Computed values

According to r2SCAN+rVV10, monoclinic V2MoO8 [Cm, No. 8] (remark: doubtful: it includes the strain energy of another functional's geometry) has an E_form of -2.36 eV per atom.

At the TPSS level, BaSeI [Immm] shows an E_form of -1.75 eV per atom.